- α-cristobalite SiO2(101) surface with 4.9 single silanol groups/nm², reaction O-GeF3* + H2O → O-GeF2(OH)* + HF (co-reactant's ligand exchange; following O-H* + GeF4 → O-GeF3* + HF; the grafted Ge is bonded to one O of the surface), periodic cell with a 1.63 nm² cross section: transition-state theory on RPBE//r2SCAN+rVV10 (remark: r2SCAN+rVV10 missed its lab check on barriers; a higher saddle may lie on the way) log10 of the rate of crossing the barrier in s⁻¹ (from the gas at 1 Torr, per free site, 100 °C) -3.5, log10 of the rate of crossing the barrier in s⁻¹ (from the gas at 1 Torr, per free site, 200 °C) -2.8, log10 of the rate of crossing the barrier in s⁻¹ (from the gas at 1 Torr, per free site, 300 °C) -2.3, log10 of the rate of crossing the barrier in s⁻¹ (from the gas at 1 Torr, per free site, 400 °C) -1.9